MoSn2S4Se2 in C2/m, -1% biaxial strain in the (001) plane; rev-vdW-DF2; computed band gap E<sub>g</sub>: 0.00 eV
C8H6O2 in P21/c; rVV10; computed band gap E<sub>g</sub>: 2.64 eV
NiNb2S4Se2 in C2/m; HISS; computed band gap E<sub>g</sub>: 0.00 eV
C<sub>18</sub>H<sub>10</sub>Cl<sub>2</sub>N<sub>2</sub>O<sub>4</sub> in P2<sub>1</sub>/c, #14, at 1.5 GPa; rVV10; computed band gap E<sub>g</sub>: 0.00 eV